{"compound": "MoP", "space_group": "P-6m2", "system": "nickel diffusion via vacancies, P-site substitutional–vacancy pair, vacancy also on the P site", "method": "r2SCAN", "remark": "not checked against measurements", "binding energy of the solute–vacancy pair (positive values mean binding) [eV]": -0.01}
{"compound": "AlV2C", "space_group": "P6_3/mmc", "system": "scandium diffusion via vacancies, Al-site substitutional–vacancy pair, vacancy also on the Al site", "method": "RPBE on r²SCAN geometries", "remark": "not checked against measurements", "binding energy of the solute–vacancy pair (positive values mean binding) [eV]": 0.00}
{"compound": "MoC", "space_group": "P-6m2", "system": "manganese diffusion via vacancies, C-site substitutional–vacancy pair, vacancy also on the C site", "method": "optB86b-vdW on r²SCAN geometries", "remark": "not checked against measurements", "binding energy of the solute–vacancy pair (positive values mean binding) [eV]": 0.29}
{"compound": "TiC", "space_group": "Fm-3m", "system": "Os migration by the vacancy mechanism, on Ti's site, paired with a vacancy of Ti", "method": "RPBE on r²SCAN geometries", "remark": "not checked against measurements", "binding energy of the solute–vacancy pair (positive values mean binding) [eV]": 0.59}